formula & space group & theory & remark & result \\
\hline
vanadium nickel silicide VNiSi & F-43m, no. 216 & r²SCAN & - & DOS within ~0.2 eV of E_F 1.101 states/eV per atom; mean Fermi speed 1.537 10⁵ m/s; spin polarisation in the vicinity of the Fermi level 95.30 %; largest local spin magnetic moment μ_spin 0.943 μB \\
titanium tin sulfide TiSnS & P3m1, no. 156 & MACE-MPA-0 (machine-learned potential) & without LO-TO splitting & highest optical phonon frequency at Γ 302 cm-1 \\